GeIn2Lu (P4/mmm, #123); revTPSS (remark: doubtful: it includes the strain energy of another functional's geometry); heat of formation -0.44 eV atom⁻¹